Crystal  Space group  Method  ρ [g/cm^3]  Decomposition energy ΔEd (compound minus competing phases) [meV per atom]  Cohesion energy [eV/atom]  DOS(EF) [per eV per atom]
LaRuB4  Pbam  DFT (r2SCAN)  7.03  95  6.35  0.12